DFT results

## BN in F-43m, S on N's site next to a vacancy of B, charge -1, spin 1/2, about C3v symmetry, nucleus: B with 4 N at 1.49 to 1.58 Å, 2.83 Å from the atom with the most spin, mean of 6 alike
DFT-HSE06 results
remark: in a test radical the isotropic part was over 25% off the all-electron value
isotropic ¹¹B hyperfine coupling constant: -4.95 MHz
¹¹B anisotropic hyperfine constant b (A∥ = a + 2b): 0.92 MHz